Formula  Space group  System  Theory  Remark  Defect formation enthalpy with the Fermi energy at midgap [eV]
tetragonal Ag₂MgGeS₄  I4̄  Mg_Ag defect, Wyck. 2a, frac. coords. 0 0 0, most defect-favoring growth limit  r2SCAN with HSE06 band edges  further charges may be stable  0.47
hexagonal K₆Na₃GaSb₄  P6₃/mmc  Mg_Ga defect, under the most favorable growth conditions for the defect  r2SCAN+rVV10 with HSE06 band edges  further charges may be stable  0.50
vacancy-ordered layered perovskite Cs₃Bi₂Br₉  -  Co_Bi defect, under the most favorable growth conditions for the defect  r2SCAN+rVV10 with HSE06 band edges  further charges may be stable  0.75
hexagonal Y₃CuSiS₇  P6₃  Y_Cu defect, under the most favorable growth conditions for the defect  r2SCAN with HSE06 band edges  further charges may be stable  1.93
TeSe2  R-3m  Nb on Te's site, in the growth that favours it most  r2SCAN+rVV10 with HSE06 band edges  -  0.24
orthorhombic Ba₄PtTi₂O₁₀  Cmce  Pt_Ba defect, Wyckoff position 8f (0, 0.23, 0.1), at the chemical potential limit most favorable to the defect  r2SCAN with HSE06 band edges  -  2.72
tetragonal MgHgCd₂S₄  I4̄2m  Li_Hg defect, under the most favorable growth conditions for the defect  r2SCAN+rVV10 with HSE06 band edges  further charges may be stable  0.39
NaCl-type LiH  -  Pm_Li defect, under the most favorable growth conditions for the defect  r2SCAN with HSE06 band edges  -  1.42
olivine-type Mg₂SiS₄  Pnma  N_S defect, Wyckoff 4c, x = 0.07, y = 0.25, z = 0.74, in the chemical potential limit that most favors the defect  r2SCAN with HSE06 band edges  further charges may be stable  1.81
Sb2O3  Pccn  interstitial Cu, in the growth that favours it most  r2SCAN with HSE06 band edges  -  1.29
tetragonal RuGa₃  P4₂/mnm  Al_Ga defect, lattice site 8j, frac. coords. 0.35 0.35 0.27, grown under conditions where the defect forms most readily  r2SCAN with HSE06 band edges  -  0.16
double perovskite Sr₂YTaO₆  -  Ta_Y defect, under the most favorable growth conditions for the defect  r2SCAN with HSE06 band edges  further charges may be stable  -2.64